DFT results

1. clean (0001) surface of β-Si₃N₄, surface Si atom (bonded to 3 N, and to F of the adsorbate; 0.2 Å below the adsorbate-free surface's top heavy atom) beside reacted CF4 (split into CF2 (on N) and 2 × F (on Si)), at a coverage of 0.67/nm²: r2SCAN+rVV10 (remark: the surface is metastable, as it has a lower form; other products may be lower) d_min(Si–N) 1.63 Å, d_max(Si–N) 1.82 Å, silicon–fluorine bond distance to the adsorbate 1.58 Å